Compound & Theory & Result \\
\hline
B-for-Si substitution at plane 3, site 1 (4-fold coordinated by Si) in a-Ni₀.₅₀Si₀.₅₀-on-Si contact sample 1 & r²SCAN (VASP, relaxed, k points: 4) & ΔE_seg (bulk reference) -0.424 eV; shift in the Schottky barrier for electrons 0.428 eV; ΔV (doped − undoped) -10.1 Å^3 \\
Al diffusion via the O–Si⁴⁺–O path around site 6 (∠Si–O–Si = 130° and 120°) in Si(111)/SiO₂ interface model A at a strain of +3.0% & PET-MAD (a learned potential) & energy of formation relative to the atom in the silicon crystal 1.59 eV; energy difference for the hop (final minus initial) 0.338 eV \\
Rb hopping along Si⁰-Si²⁺-O at a Si(001)/SiO2 interface, model A (entry 12: Si-Si 2.33 Å, Si-O-Si 138°) & DFT-HSE06 & energy of formation relative to the atom in the silicon crystal -3.37 eV; energy barrier for the hop 0.0690 eV \\
O on Ti(0001) & BEEF-vdW (Quantum ESPRESSO, free layers: 2, k points: 12, layers: 4) & oxygen adsorption energy (θ = 1/4 ML) -5.88 eV; differential O adsorption energy from 1/4 to 1/2 ML -5.54 eV; Φ(1/4 ML) − Φ(clean) -0.08 eV; perpendicular O–substrate stretch at θ = 1/4 ML 453 cm-1 \\
Sn for Si in the film (site 1, with 4 Si as neighbours) at a contact of amorphous Ti0.33Si0.67 on Si, sample 3 & a tunnelling model on r²SCAN (VASP, relaxed) & log₁₀(ρc in Ω·cm²) -9.01 \\
a Σ11(113) grain boundary in Rh with B in hole 1 and H in hole 2 & DFT-r2SCAN & GB segregation energy E_seg per defect -0.41 eV; grain boundary energy per unit area -0.594 J/m^2; excess volume per unit area 0.661 Å \\
Sb-for-Si substitution at plane 3, site 3 (4-fold coordinated by Si) in a-Ti₀.₅₀Si₀.₅₀-on-Si contact sample 1 & DFT-r2SCAN & ΔV (doped − undoped) 8.84 Å^3; residual energy (dopant removed) 0.00039 eV; residual volume change after dopant removal (absolute value) 0.076 Å^3 \\
Se dopant occupying void site 3, surrounded by 1 Ti and 6 Si atoms, in the film of amorphous-Ti₀.₅₀Si₀.₅₀-on-Si contact sample 22 & DFT-r2SCAN & ΔV (doped − undoped) 14.0 Å^3; residual energy (dopant removed) 0.0018 eV; residual volume change after dopant removal (absolute value) 0.20 Å^3 \\
boron diffusion via the O-Si⁴⁺-O path at a thick, rough Si(001)/SiO₂ interface strained by +2.0% (model C, around site 34, Si-O-Si bond angles of 150° and 149°) & PET-MAD (a learned potential) & energy difference for the hop (final minus initial) -1.42 eV; energy barrier for the hop 1.67 eV \\
Σ19(331) grain boundary in Cu with a vacancy at the tight site (2× supercell) & PET-MAD (a learned potential) & GB segregation energy E_seg per defect -0.809 eV; grain boundary energy per unit area 1.13 J/m^2; excess volume per unit area 0.328 Å \\
B hopping along CH2(for O)-Si⁴⁺-O at a thick rough Si(001)/SiO2 interface, model C (around 15: Si-O-Si 134° and 142°) with charge +1 & PET-MAD (a learned potential) & energy difference for the hop (final minus initial) 0.428 eV; energy barrier for the hop 3.12 eV \\
Σ11(113) iridium boundary with its compressed lattice site occupied by Cl solute & DFT-r2SCAN & GB segregation energy E_seg per defect -1.93 eV; grain boundary energy per unit area -1.92 J/m^2; excess volume per unit area 1.50 Å; specific resistance γR 0.816 fΩ m² \\
(101̄3) ruthenium grain boundary with the atom at its small-volume site removed & PET-MAD (a learned potential) & GB segregation energy E_seg per defect -0.317 eV; grain boundary energy per unit area 2.02 J/m^2; excess volume per unit area 0.515 Å \\
Si(110)/SiO₂ interface model A at -1.2% strain with N migrating along NH-Si(IV)-O around site 19 (NH substituted for one O, Si-O-Si angles 139° and 147°) & PET-MAD (a learned potential) & energy difference for the hop (final minus initial) 0.998 eV; energy barrier for the hop 1.81 eV \\
Ru (101̄1) grain boundary with O segregated to interstitial sites 2 and 3 & r²SCAN (our DFT code, relaxing) & GB segregation energy E_seg per defect -1.87 eV; grain boundary energy per unit area -3.94 J/m^2; excess volume per unit area 1.41 Å \\
O on W(110) under +0.8% strain & PET-MAD (a learned potential) & oxygen adsorption energy (θ = 1/4 ML) -4.84 eV; differential O adsorption energy from 1/4 to 1/2 ML -5.00 eV; E_ads(O) from 1/2 to 1 ML -4.39 eV; perpendicular O–substrate stretch at θ = 1/4 ML 495 cm-1 \\